First-principles data

## the gas-phase dissociation ZnCl2(thf) → ZnCl(thf) + Cl, thf: tetrahydrofuran
PBE0-D3(BJ)//ωB97X-D3(BJ) results
remark: not checked against measurements
dissociation energy at 0 K: 4.59 eV

## gas-phase dissociation InMe2Br → InMeBr + CH3
CCSD(T)//ωB97X-D3(BJ) results
remark: not checked against measurements
dissociation energy at 0 K: 2.65 eV

## gas-phase dissociation Mo(CO)4(SMe2) → Mo(CO)4 + Me2S
PBE0-D3(BJ)//ωB97X-D3(BJ) results
remark: not checked against measurements
dissociation energy at 0 K: 1.47 eV

## gas-phase dissociation MoCpCl(CO)3 → MoCl(CO)3 + Cp
r2SCAN-D4//ωB97X-D3(BJ) results
remark: not checked against measurements
dissociation energy at 0 K: 3.12 eV

## the gas-phase dissociation Ba(OH)2 → Ba(OH) + OH
PBE0-D3(BJ)//ωB97X-D3(BJ) results
remark: not checked against measurements
dissociation energy at 0 K: 4.33 eV

## gas-phase dissociation BF3(NCMe) → BF2(NCMe) + F, NCMe: acetonitrile
B2GP-PLYP-D3(BJ)//ωB97X-D3(BJ) results
remark: not checked against measurements
dissociation energy at 0 K: 5.90 eV

## gas-phase dissociation 1-C4F8 → C2F5 + C2F3, parent molecule: octafluoro-1-butene
ωB97M-V//ωB97X-D3(BJ) results
remark: not checked against measurements
dissociation energy at 0 K: 4.63 eV

## gas-phase dissociation Rh(MeCp)(C2H4) → Rh(C2H4) + MeCp
PBE0-D3(BJ)//ωB97X-D3(BJ) results
remark: not checked against measurements
dissociation energy at 0 K: 3.14 eV

## the gas-phase dissociation NbF2Cl2 → NbFCl2 + F
ωB97M-V//ωB97X-D3(BJ) results
remark: not checked against measurements
dissociation energy at 0 K: 5.53 eV

## gas-phase dissociation CoCl2(OMe2) → CoCl2 + Me2O
B2GP-PLYP-D3(BJ)//ωB97X-D3(BJ) results
remark: not checked against measurements
dissociation energy at 0 K: 0.94 eV

## unimolecular gas-phase decomposition of Hf(NH2)3 to Hf(NH2)2 + NH2
B2GP-PLYP-D3(BJ)//ωB97X-D3(BJ) results
remark: not checked against measurements; the spin-orbit correction may lower a closed shell slightly too much
dissociation energy at 0 K: 4.31 eV

## unimolecular gas-phase decomposition of Mo(OH)4 to Mo(OH)3 + OH
B2GP-PLYP-D3(BJ)//ωB97X-D3(BJ) results
remark: not checked against measurements
dissociation energy at 0 K: 3.62 eV

## gas-phase dissociation InMe2(CF3) → InMe(CF3) + CH3
CCSD(T)//ωB97X-D3(BJ) results
remark: not checked against measurements
dissociation energy at 0 K: 2.73 eV

## gas-phase dissociation B(OiPr)2 → B(OiPr) + OiPr
ωB97M-V//ωB97X-D3(BJ) results
remark: not checked against measurements
dissociation energy at 0 K: 3.53 eV

## gas-phase CH2FCF3 fragmenting into CF3CH2 and atomic fluorine, parent molecule: 1,1,1,2-tetrafluoroethane
r2SCAN-D4//ωB97X-D3(BJ) results
remark: not checked against measurements
dissociation energy at 0 K: 4.52 eV

## gas-phase SnF2Br fragmenting into SnFBr and atomic fluorine
ωB97M-V//ωB97X-D3(BJ) results
remark: not checked against measurements
dissociation energy at 0 K: 2.83 eV

## gas-phase dissociation SnH2(NCMe) → SnH(NCMe) + H, NCMe: acetonitrile
r2SCAN-D4//ωB97X-D3(BJ) results
remark: not checked against measurements
dissociation energy at 0 K: 2.60 eV

## gas-phase AlHI2 fragmenting into AlI2 and atomic hydrogen
ωB97M-V//ωB97X-D3(BJ) results
remark: not checked against measurements
dissociation energy at 0 K: 3.43 eV

## unimolecular gas-phase decomposition of SnF2(NH2) to SnF2 + NH2
ωB97M-V//ωB97X-D3(BJ) results
remark: not checked against measurements
dissociation energy at 0 K: 1.03 eV

## gas-phase BrNO fragmenting into NO and atomic bromine
ωB97M-V//ωB97X-D3(BJ) results
remark: not checked against measurements
dissociation energy at 0 K: 0.98 eV

## gas-phase SiH3Br fragmenting into SiH3 and atomic bromine
B2GP-PLYP-D3(BJ)//ωB97X-D3(BJ) results
remark: not checked against measurements
dissociation energy at 0 K: 3.87 eV

## the gas-phase dissociation TaMeCl4 → TaCl4 + CH3
PBE0-D3(BJ)//ωB97X-D3(BJ) results
remark: not checked against measurements
dissociation energy at 0 K: 2.32 eV

## gas-phase YCl2(NCO) fragmenting into YCl(NCO) and atomic chlorine
B2GP-PLYP-D3(BJ)//ωB97X-D3(BJ) results
remark: not checked against measurements
dissociation energy at 0 K: 5.24 eV

## the gas-phase dissociation TiCl(OEt) → Ti(OEt) + Cl
CCSD(T)//ωB97X-D3(BJ) results
remark: not checked against measurements; a ground state's spin is unsure
dissociation energy at 0 K: 5.46 eV

## unimolecular gas-phase decomposition of RuCl(OH) to RuCl + OH
B2GP-PLYP-D3(BJ)//ωB97X-D3(BJ) results
remark: not checked against measurements
dissociation energy at 0 K: 3.78 eV

## gas-phase BrF2 fragmenting into BrF and atomic fluorine
PBE0-D3(BJ)//ωB97X-D3(BJ) results
remark: not checked against measurements
dissociation energy at 0 K: 1.43 eV

## the gas-phase dissociation C2H5Cl → CH2ClCH2 + H, parent molecule: chloroethane
B2GP-PLYP-D3(BJ)//ωB97X-D3(BJ) results
remark: not checked against measurements
dissociation energy at 0 K: 4.21 eV

## gas-phase dissociation C6H6 → Ph + H, parent molecule: benzene
CCSD(T)//ωB97X-D3(BJ) results
remark: not checked against measurements
dissociation energy at 0 K: 4.80 eV

## unimolecular gas-phase decomposition of TeH(NCO) to TeH + NCO
ωB97M-V//ωB97X-D3(BJ) results
remark: not checked against measurements
dissociation energy at 0 K: 2.36 eV

## gas-phase IrCl(PF3) fragmenting into Ir(PF3) and atomic chlorine
B2GP-PLYP-D3(BJ)//ωB97X-D3(BJ) results
remark: not checked against measurements
dissociation energy at 0 K: 3.21 eV

## gas-phase MoF3Cl3 fragmenting into MoF2Cl3 and atomic fluorine
ωB97M-V//ωB97X-D3(BJ) results
remark: not checked against measurements
dissociation energy at 0 K: 2.77 eV

## gas-phase dissociation InH2(SMe) → InH2 + SMe
r2SCAN-D4//ωB97X-D3(BJ) results
remark: not checked against measurements
dissociation energy at 0 K: 2.99 eV